We ran r2SCAN+SOC on positive charge carriers (holes) in tetragonal Ga2TeSe4 (I4/m, tetragonal) and found that its absolute Seebeck coefficient S(T = 600 K) at doping level N = 1e+18 cm⁻³ is 682 uV/K, its absolute Seebeck coefficient S(T = 600 K) at doping level N = 1e+19 cm⁻³ is 484 uV/K, its absolute Seebeck coefficient S(T = 600 K) at doping level N = 1e+20 cm⁻³ is 291 uV/K and its absolute Seebeck coefficient S(T = 600 K) at doping level N = 1e+21 cm⁻³ is 136 uV/K.